Calculated properties

| Formula | Symmetry | System | Method | Result |
|---|---|---|---|---|
| Rb2MgCdF6 | Fm-3m | +2.25% biaxial strain in the (001) plane, other dimensions held | r²SCAN+SOC | E_strain 7.537 meV per atom; avg. in-plane stress (+ = tension) 3.345 GPa |
| BaZrF6 | Cmme | +3% biaxial strain in the (001) plane, other dimensions held | r²SCAN | E_strain 15.63 meV per atom; avg. in-plane stress (+ = tension) 5.157 GPa |
| In5PSb4 | R3m | -1.5% biaxial strain in the (0001) plane | MACE-MPA-0 (machine-learned potential) | E_strain 4.390 meV per atom; avg. in-plane stress (+ = tension) -1.393 GPa |
| TiAuGa | F-43m | -2.4% biaxial strain in the (001) plane | MACE-MPA-0 (machine-learned potential) | E_strain 3.984 meV per atom; avg. in-plane stress (+ = tension) -1.301 GPa |
| arsenopyrite-type iridium pernitride | - | uniaxial strain ε = -1.5% along [100] | B3LYP+SOC | E_strain 4.943 meV per atom; uniaxial stress σ (positive in tension) -11.35 GPa |
| BeHg4Se5 | I-4, tetragonal | +2% isotropic strain within the (001) plane | GGA-PBEsol | E_strain 3.051 meV per atom; avg. in-plane stress (+ = tension) 0.950 GPa |
| Al2N5Sc3 | R-3m, rhombohedral | +3% isotropic strain within the (0001) plane | GGA-PBEsol | E_strain 28.88 meV per atom; avg. in-plane stress (+ = tension) 14.63 GPa |
| half-Heusler BiRhZr | - | -2% isotropic strain within the (001) plane | SCAN | E_strain 14.11 meV per atom; avg. in-plane stress (+ = tension) -5.228 GPa |